First-principles data

Q: What does r²SCAN give for TiHfN₂O in I4mm ((110) plane strained biaxially by -0.8%)?
A: The E_strained − E_unstrained is 2.465 meV/atom and the ⟨σ_∥⟩ (tension positive) is -3.170 GPa.

Task: estimate the rVV10 result for PbBrI in R3̄m ((0001) plane strained biaxially by +2%).
Answer: E_strained − E_unstrained 2.354 meV/atom and ⟨σ_∥⟩ (tension positive) 0.473 GPa

Task: estimate the PBEsol result for zinc-blende mercury(II) sulfide ((001) in-plane biaxial strain of +3%, no out-of-plane cell relaxation).
Answer: E_strained − E_unstrained 16.37 meV/atom and ⟨σ_∥⟩ (tension positive) 3.270 GPa

Task: estimate the SevenNet-l3i5 (machine-learned potential) result for L12 Pd₃Ti ((111) in-plane biaxial strain of +1.5%, no out-of-plane cell relaxation).
Answer: E_strained − E_unstrained 7.746 meV/atom and ⟨σ_∥⟩ (tension positive) 5.229 GPa

Task: estimate the r²SCAN result for In₂Pd in I4/mcm ((100) in-plane biaxial strain of +1.6%, no out-of-plane cell relaxation).
Answer: E_strained − E_unstrained 5.938 meV/atom and ⟨σ_∥⟩ (tension positive) 2.683 GPa

Q: What does GFN1-xTB (tight binding) give for 2H-carborundum in P6₃mc ((112̄0) plane strained biaxially by +1.5%)?
A: The E_strained − E_unstrained is 7.145 meV/atom and the ⟨σ_∥⟩ (tension positive) is 6.656 GPa.

Q: What does r²SCAN give for RhAlF₆ in R3̄ (+3% [11̄00] uniaxial strain)?
A: The E_strained − E_unstrained is 2.132 meV/atom and the uniaxial stress σ (positive in tension) is 2.021 GPa.

Task: estimate the PET-OMat-S (machine-learned potential) result for half-Heusler FeTaSb ((111) plane strained biaxially by +2.4%).
Answer: E_strained − E_unstrained 15.56 meV/atom and ⟨σ_∥⟩ (tension positive) 5.918 GPa

Task: estimate the PET-OMat-S (machine-learned potential) result for BaSiN2 in I-42d (+2.4% biaxial strain in the (110) plane, other dimensions held).
Answer: E_strained − E_unstrained 13.80 meV/atom and ⟨σ_∥⟩ (tension positive) 5.932 GPa

Task: estimate the r²SCAN result for Al₂Ga₂N₃P in Cmm2 ((001) plane strained biaxially by +0.5%).
Answer: E_strained − E_unstrained 0.507 meV/atom and ⟨σ_∥⟩ (tension positive) 1.137 GPa

Q: What does PBEsol give for MgBa₂S₂Br₂ in I4/mmm ((100) plane strained biaxially by +2%)?
A: The E_strained − E_unstrained is 5.414 meV/atom and the ⟨σ_∥⟩ (tension positive) is 1.466 GPa.

Q: What does PET-OMat-S (machine-learned potential) give for zirconium(IV) oxide in Pca2₁ ((010) plane strained biaxially by -1%)?
A: The E_strained − E_unstrained is 2.615 meV/atom and the ⟨σ_∥⟩ (tension positive) is -3.655 GPa.

Task: estimate the OFR2 result for beta-tellurium(VI) oxide (+2% [0001] uniaxial strain).
Answer: E_strained − E_unstrained 2.790 meV/atom and uniaxial stress σ (positive in tension) 3.876 GPa

Q: What does GFN1-xTB (tight binding) give for TiO2(B) in C2/m (+2.25% shear strain between [001] and [010])?
A: The E_strained − E_unstrained is 1.173 meV/atom and the shear component of the stress tensor is 1.581 GPa.

Q: What does LDA give for MgCdSnS3 in P3m1 (-0.5% biaxial strain in the (11-20) plane)?
A: The E_strained − E_unstrained is 0.426 meV/atom and the ⟨σ_∥⟩ (tension positive) is -0.681 GPa.

Q: What does WC give for bismuth oxyselenide in I4/mmm ((110) in-plane biaxial strain of +3%, no out-of-plane cell relaxation)?
A: The E_strained − E_unstrained is 18.55 meV/atom and the ⟨σ_∥⟩ (tension positive) is 5.160 GPa.

Task: estimate the PBEsol result for Al₂GaP₂As in I4̄m2 ((001) plane strained biaxially by +3%).
Answer: E_strained − E_unstrained 13.77 meV/atom and ⟨σ_∥⟩ (tension positive) 3.380 GPa

Task: estimate the rSCAN result for HgTe in F-43m (+1% uniaxial strain along [111]).
Answer: E_strained − E_unstrained 0.543 meV/atom and uniaxial stress σ (positive in tension) 0.507 GPa

Q: What does vdW-DF2 give for aluminium nitride ((112̄0) plane strained biaxially by -0.8%)?
A: The E_strained − E_unstrained is 1.782 meV/atom and the ⟨σ_∥⟩ (tension positive) is -3.205 GPa.

Task: estimate the PBEsol result for Ir₃CoSb₄Te₄ in R3 ((0001) in-plane biaxial strain of +2.4%, no out-of-plane cell relaxation).
Answer: E_strained − E_unstrained 21.88 meV/atom and ⟨σ_∥⟩ (tension positive) 6.430 GPa

Q: What does r²SCAN give for InNaCs₂I₄ in P2/m ((001) in-plane biaxial strain of +3%, no out-of-plane cell relaxation)?
A: The E_strained − E_unstrained is 6.472 meV/atom and the ⟨σ_∥⟩ (tension positive) is 0.675 GPa.

Task: estimate the MACE-MPA-0 (machine-learned potential) result for Z-phase CrTaN ((100) in-plane biaxial strain of +1%, no out-of-plane cell relaxation).
Answer: E_strained − E_unstrained 3.945 meV/atom and ⟨σ_∥⟩ (tension positive) 5.565 GPa

Q: What does r²SCAN give for Ba2LaTaO6 in C2/m (-2% biaxial strain in the (001) plane)?
A: The E_strained − E_unstrained is 7.442 meV/atom and the ⟨σ_∥⟩ (tension positive) is -3.730 GPa.

Task: estimate the r²SCAN result for Au₂ScLuO₆ in P2/m ((100) plane strained biaxially by +4.5%).
Answer: E_strained − E_unstrained 56.22 meV/atom and ⟨σ_∥⟩ (tension positive) 13.87 GPa